DFT results

Task: estimate the HSE06//r2SCAN+rVV10 result for the removal of one surface atom as HfF4(g) on fluorinated monoclinic-phase HfO₂(1̄11) in a rearranged configuration with surface fluorine, at an adsorbed HF loading of 3.1/nm² (1.31 nm² supercell) (remark: not checked against measurements; a rebuilt layer, which a real surface needn't reach; an upper bound).
Answer: removal energy (at the easiest site found, with any ligands taken from the surface) 1.85 eV

Task: estimate the LDA on r2SCAN+rVV10 geometries result for a shorted capacitor of tetragonal (P4mm) PbZr0.5Ti0.5O3 (001) between Cr(001) electrodes (16 cation planes thick, ending in (Zr,Ti)O2 below and PbO above, ordered alloy, bcc Cr strained to fit the film, abrupt single-domain model, at the top electrode) (remark: the same calculation in r2SCAN+rVV10 missed its lab check; sensitive to spin; a band edge may be pinned at the Fermi level; carriers spilled into the film in r2SCAN+rVV10, so barriers and fields reflect a pinned band edge, not the interface; electrons in the film probably pin an interface's barrier; includes any change in the interface's bonding).
Answer: change in the electron barrier on polarization switching (pointing away from the electrode minus toward it) -0.06 eV

Task: estimate the r2SCAN-D4/SMD//B3LYP-D4 result for the aqueous cleavage of the Ti-O bond of Ti(OH)F2-OTi(OH)3 (a cluster model of TiO2) by acid hydrolysis with H3O⁺ (3 further explicit waters, etchant at 1 mol/L, hydrolysis) (remark: this method missed its lab check; includes the metal's uptake of water; the metal may hold too few waters; forms with a further bridge, which can be much lower, were left out).
Answer: Gibbs energy of the reactant complex relative to the separated reactants (25 °C) -33.8 kJ/mol, Gibbs energy of the transition state relative to the separated reactants (Ti-O breaks, 25 °C) 14.2 kJ/mol and Gibbs energy of the product complex relative to the separated reactants (25 °C) 0.9 kJ/mol

Task: estimate the HSE06 ΔSCF on r2SCAN+rVV10 geometries result for a surface Zr atom (bonded to 6 O, and to F of the adsorbate; 0.8 Å below the adsorbate-free surface's top heavy atom) beside intact adsorbed HF on clean (1̄11) face of ZrO₂ in the monoclinic phase (surface coverage 0.75 nm⁻²) (remark: its lab check passed, but had no case like this; its calibration, in a metal, may not carry over; at best metastable, as a reacted form is lower; less sure for a transition metal in a compound).
Answer: core-level Zr 3d5/2 binding energy (from the vacuum level of the adsorbate-free surface, calibrated to one measured line) 186.86 eV

Q: What does r2SCAN molecular dynamics give for the recoil ejection of MoH from the surface of initially adsorbate-free Mo(110) slab with H added at an areal density of 10.7 nm⁻² (MoH kicked as a unit along the outward surface normal, shared ligands included, 10 Mo-Mo, 2 Mo-H and 2 H-Mo surface bonds, Mo 1.06 Å below the topmost atom, 0.84 nm² supercell, T = 0 K, one 8.915 eV recoil trajectory, fragment taken as the kicked atoms with whatever ligands clung to them, less any lost)?
A: The force pulling the departing fragment back (at 132.98 fs) is 0.47 eV/Å, the force pulling the departing fragment back (at 170.59 fs) is -0.05 eV/Å and the force pulling the departing fragment back (at 207.7 fs) is 0.23 eV/Å.

Q: What does r2SCAN give for Ni solute at the Σ9 (114)[11̄0] STGB in bcc W (solute coverage 1.17 atoms/nm²) (remark: this method missed its lab check)?
A: The segregation energy from its most stable site in bulk W (negative if bound) (most stable site) is -1.69 eV.

Task: estimate the r2SCAN on r2SCAN+rVV10 geometries result for a C atom (in a molecule with no bond to the surface; bonded to 2 H, N and C; one of 4 alike) of intact adsorbed Hf(NEtMe)4 on hydroxylated α-Al₂O₃(0001) termination with 15.3 μ-OH/nm² (surface coverage 0.73 nm⁻²).
Answer: Bader charge of C (ground state) 0.35 e, Bader charge of C (with the core hole, counting its charge) -0.74 e, adsorbate's gain of Bader electrons with the core hole (which overstates the charge transfer) 0.07 and range of the initial-state C 1s shifts over the like atoms (highest less lowest) 0.13 eV

Q: What does r2SCAN ΔSCF give for Hf on Al's site next to O on N's site in wurtzite AlN in P63mc (charge -2, atom: Al with 1 O at 1.88 Å and 3 N at 1.95 to 1.97 Å, 1.9 Å from the defect) (remark: such values missed their lab check, which had only other elements)?
A: The core-level Al 2p binding-energy shift (relative to the perfect crystal) is -1.43 eV, the initial-state part of the Al 2p shift (relative to the perfect crystal) is -0.94 eV and the final-state (screening) part of the Al 2p shift (relative to the perfect crystal) is -0.49 eV.

Task: estimate the r2SCAN molecular dynamics result for the recoil ejection of In from the surface of clean In₀.₅Ga₀.₅As(110) (9.646 eV recoil of an In lying 0.71 Å below the topmost atom (3 In-As bonds to the surface) at 50° to the outward normal, random open azimuth, 1.46 nm² supercell, 0 K, one trajectory) (remark: may be off, as the trajectory didn't conserve energy well).
Answer: kinetic energy of the In along the normal (at 21.21 fs) 3.62 eV, kinetic energy of the In along the normal (at 40.77 fs) 3.13 eV, kinetic energy of the In along the normal (at 63.86 fs) 2.71 eV, kinetic energy of the In along the normal (at 87.7 fs) 2.44 eV, kinetic energy of the In along the normal (at 114.83 fs) 2.28 eV and kinetic energy of the In along the normal (at 139.7 fs) 2.27 eV

Q: What does HSE06 give for Ga interstitial near the amorphous HfO₂/amorphous In₃GaZn₂O₈ interface (0.0 Å into the amorphous In3GaZn2O8 from interface 2, bonded to 4 O at charge +3, bonded to 1 Ga + 3 O at charge +1) (remark: one site in one model; one charge is only metastable; the glass itself may hold the carrier; includes a wider rearrangement of the stack; not converged with the cell's size; this method missed its lab check)?
A: The transition level above valence band of amorphous In3GaZn2O8 (+3/+1) is 3.12 eV, the transition level below conduction band of amorphous In3GaZn2O8 (+3/+1) is -0.86 eV, the transition level above valence band of amorphous HfO2 (+3/+1) is 3.09 eV and the transition level below conduction band of amorphous HfO2 (+3/+1) is 2.47 eV.

Q: What does DD-PBE0 on HSE06 geometries give for a defect pair of Fe replacing Ga and Ca replacing Ga (Fe_Ga–Ca_Ga) in β-Ga₂O₃ (charge -1, spin 5/2, on the Ga site with 6 O at a mean 2.00 Å and the Ga site with 6 O at a mean 2.00 Å, about C1 symmetry, nucleus: O with 2 Ga at 1.83 to 1.85 Å and 1 Fe at 1.99 Å, 1.99 Å from the atom with the most spin)?
A: The isotropic ¹⁷O hyperfine coupling a is -15.6 MHz, the axial ¹⁷O hyperfine coupling b (A∥ = a + 2b) is -1.92 MHz, the quadrupole coupling eQVzz/h of ¹⁷O is 6.06 MHz and the net spin on the atom (in its Voronoi cell) is 0.093 electrons.

Task: estimate the BEEF-vdW on rev-vdW-DF2 geometries result for an ordered monolayer of the amine C18H39N (R-NH2 → RNH2*, R = octadecyl) on bare β-Mo₂N-type tetragonal W₂N(001) (Γ = 3.64 molecules nm⁻², 2/cell) (remark: not checked against measurements).
Answer: work function of the uncoated surface 4.18 eV